Calculated properties

formula; space group; theory; colour CIELAB (L*); colour CIELAB (a*); colour CIELAB (b*); colour CIELAB (C*)
Au3 Ba1 Sb1; Cmcm, no. 63; r2SCAN+rVV10; 79; -3; 5; 6